[r2SCAN] amorphous oxide with a metal composition of In:Ga:Zn = 4:1:1, In atom (bonded to 4 O and 1 H; to 5 O without the defect; 2.17 Å from the defect) at an O vacancy holding one H (charge +1; as H on metal; the missing O was bonded to 3 In; nearest metals In at 2.1 Å, In at 2.2 Å, In at 2.2 Å, In at 3.0 Å and In at 3.5 Å) (remark: such values missed their lab check, which had only other elements; a learned potential made the glass): indium-115 quadrupolar coupling C_Q = -233 MHz, η_Q = 0.60
[optB86b-vdW on r²SCAN geometries] TiSi2 (Cmcm), Co migration by the vacancy mechanism, on Ti's site, paired with a vacancy of Ti, axes a < c < b, rich limits set by the pure elements or spontaneous vacancies, ignoring other compounds (remark: the same calculation in r2SCAN missed its lab check; an upper bound; a lower path may be missing; diffusion in real samples may be far faster): Ti-rich activation energy for diffusion via equilibrium vacancies = 6.49 eV, Si-rich activation energy for diffusion via equilibrium vacancies = 4.80 eV
[HSE06] hexagonal La2O3 (P-3m1), Zr on La's site next to interstitial O, in its lowest form at each charge (remark: the supercell may bias an open shell's anisotropy; not checked against measurements): formation enthalpy change ΔH_f of the defect (q = +2, E_F = E_VBM) at -1.5% hydrostatic volumetric strain = 76 meV, formation enthalpy change ΔH_f of the defect (q = +2, E_F = E_VBM) at +1.5% hydrostatic volumetric strain = -84 meV, E_form(ε_biax = -2%) − E_form(ε_biax = 0), (001) plane, q = +2, E_F = E_V = 5 meV, E_form(ε_biax = +2%) − E_form(ε_biax = 0), (001) plane, q = +2, E_F = E_V = 134 meV, formation energy at -1% strain under [100] uniaxial stress relative to the unstrained crystal, charge state +2, energetically most favourable orientation, Fermi level at the valence band maximum = 11 meV, formation energy at +1% strain under [100] uniaxial stress relative to the unstrained crystal, charge state +2, energetically most favourable orientation, Fermi level at the valence band maximum = -9 meV
[HISS] Cu_Ga with added H near the a-HfO₂/a-InGaZnO₄ interface, 3.1 Å from interface 1 on the amorphous InGaZnO₄ side (remark: one site in one model; shallow levels aren't counted): most stable defect charge state with the Fermi energy at the amorphous InGaZnO₄ valence-band edge = 1 e, equilibrium charge state at E_F = E_C in a-InGaZnO₄ = 0.00 e
[G0W0@ωB97X-D3(BJ)//ωB97X-D3(BJ)] gaseous MnS2, name: manganese disulfide (remark: not checked against measurements; spin-contaminated): binding energy of occupied level 7, counted from the highest, with levels of like energy grouped = 13.4 eV, binding energy of occupied level 8, counted from the highest, with levels of like energy grouped = 13.6 eV, binding energy of occupied level 9, counted from the highest, with levels of like energy grouped = 13.7 eV, binding energy of occupied level 10, counted from the highest, with levels of like energy grouped = 20.3 eV, binding energy of occupied level 11, counted from the highest, with levels of like energy grouped = 20.7 eV, binding energy of occupied level 12, counted from the highest, with levels of like energy grouped = 21.5 eV
[optB88-vdW//rev-vdW-DF2] CH₂OH adsorbed on the Al-terminated NiAl(100) surface (remark: the same calculation in rev-vdW-DF2 missed its lab check): formation energy E_f with respect to gaseous CH₄, H₂O and H₂ = -0.06 eV
[HISS] zinc oxide (ZnO), Se-for-O substitution (Se_O), total spin moment of 0 μB in the +2 charge state and 1 μB in the +1 charge state (remark: one vibration describes it poorly; from an extrapolated curve; such values missed their lab check): Huang–Rhys S of the final charge state +2 after a vertical transition at the geometry of charge state +1 = 38, Huang–Rhys S of the final charge state +1 after a vertical transition at the geometry of charge state +2 = 87
[transition-state theory on rev-vdW-DF2//r²SCAN+rVV10] hydroxylated rutile SnO2(110), with 4.7 terminal OH and 4.7 bridging OH per nm², reaction O-Sn(iPr)(NMe2)2* + H2O → O-Sn(iPr)(NMe2)(OH)* + HNMe2 (co-reactant's ligand exchange; following O-H* + Sn(iPr)(NMe2)3 → O-Sn(iPr)(NMe2)2* + HNMe2; the grafted Sn is bonded to one O of the surface), 1.29 nm² cell (remark: r2SCAN+rVV10 missed its lab check on barriers; a lower path may exist; sensitive to the slab's thickness): common logarithm of the rate constant in s⁻¹ for the adsorbed reactant to cross the barrier at 400 °C = 9.9
[PBEsol on HSE06 geometries] monoclinic ZrO2 (P21/c), N on O's site next to N on O's site, charge +2, spin 1, on the O site with 3 Zr at a mean 2.09 Å and the O site with 3 Zr at a mean 2.09 Å, about C1 symmetry, nucleus: Zr with 5 O at 2.03 to 2.17 Å and 2 N at 2.23 to 2.38 Å, 2.23 Å from the atom with the most spin (remark: the ground state is unsure): Voronoi spin population of the atom = 0.111 electrons
[LAK on r²SCAN geometries] amorphous indium-zinc oxide (2:1 In:Zn), Zn atom (bonded to 4 O; 3.54 Å from the defect) at two interstitial H from a split H2 (charge 0; as one H on metal and a hydroxyl; the metals nearest to either H are Zn at 1.8 Å, In at 2.0 Å, Zn at 2.5 Å, In at 2.6 Å and In at 2.6 Å) (remark: such values missed their lab check; a learned potential made the glass): ⁶⁷Zn C_Q = 17.9 MHz
[HSE06 on r²SCAN geometries] amorphous indium-gallium oxide (1:1 In:Ga), O atom (bonded to 1 In and 2 Ga; 3.36 Å from the defect) at an O vacancy holding one H (charge +1; as H on metal; the missing O was bonded to 3 In and 1 Ga; nearest metals In at 2.5 Å, In at 2.5 Å, In at 2.7 Å, Ga at 2.7 Å and In at 3.0 Å) (remark: such values missed their lab check; a learned potential made the glass; includes a lasting rearrangement of the glass): ¹⁷O C_Q = 4.95 MHz
[RPBE//rev-vdW-DF2] Rh(100) with adsorbed BH₂ (remark: the same calculation in rev-vdW-DF2 missed its lab check): formation energy with BH₃(g) and H₂(g) as reference states = -2.23 eV